Computed values

With r²SCAN+rVV10, we obtain for neutral antisite Ni on the Au sublattice (NiAu) in ScNi4Au [F-43m] (24-atom host supercell) an average DOS within approximately ±0.4 eV of the Fermi level of 0.969 states/eV per atom, a DOS spin polarization near EF of -46.27 %, a total spin magnetic moment of the cell of 6.147 Bohr magnetons and a maximum spin magnetic moment on a single atom of 0.901 Bohr magnetons.
With rVV10, we obtain for Re substituting for Pt in PtTe [R-3m] (1 in 14) an average DOS within approximately ±0.4 eV of the Fermi level of 0.532 states/eV per atom.
Calculations on Sc2Si3 [Fdd2] with DFT-r2SCAN yield an average DOS within approximately ±0.4 eV of the Fermi level of 0.357 states/eV per atom.
Calculations on an Au dopant on a Pt site (AuPt) in TiCo2Pt [P4/mmm] (dopant: Au, 25%) with rVV10 yield an average DOS within approximately ±0.4 eV of the Fermi level of 0.896 states/eV per atom, a DOS spin polarization near EF of -49.62 %, a total spin magnetic moment of the cell of 6.3 Bohr magnetons and a maximum spin magnetic moment on a single atom of 0.990 Bohr magnetons.
With DFT-PBEsol, we obtain for BaCa3Sr2Fe2O12 [P-4] (remark: doubtful) an average DOS within approximately ±0.4 eV of the Fermi level of 0.412 states/eV per atom and a DOS spin polarization near EF of -43.54 %.
With r²SCAN+D3(BJ), we obtain for a neutral vacant O site (VO) (site 6 of 8) in CdSn6ZnO8 [Pm] (32-atom host supercell) an average DOS within approximately ±0.4 eV of the Fermi level of 0.109 states/eV per atom.
Calculations on W3Pd [Pm-3n] with LAK yield an average DOS within approximately ±0.4 eV of the Fermi level of 0.883 states/eV per atom.
With MVS, we obtain for BaRhF6 [R-3m] (remark: doubtful: the cells may differ in a second way, such as a distortion that only some of them made, so their differences needn't come from the stated change) an average DOS within approximately ±0.4 eV of the Fermi level of 0.517 states/eV per atom and a DOS spin polarization near EF of -94.24 %.
With DFT-r2SCAN, we obtain for YScPt [P31m] an average DOS within approximately ±0.4 eV of the Fermi level of 0.933 states/eV per atom.
Calculations on PtRh5Al6 [Cmmm] with DFT-HSE06 yield an average DOS within approximately ±0.4 eV of the Fermi level of 0.224 states/eV per atom.
Calculations on a Ga dopant on an Au site (GaAu) in yuanjiangite (AuSn) (dopant: Ga, 25%) with SCAN yield an average DOS within approximately ±0.4 eV of the Fermi level of 0.369 states/eV per atom.
Calculations on a neutral vacant Ag site (VAg) (next to 7 Ag and 5 Al) in Ag4Al3 [Immm] (35-atom host supercell) with HISS yield an average DOS within approximately ±0.4 eV of the Fermi level of 0.235 states/eV per atom.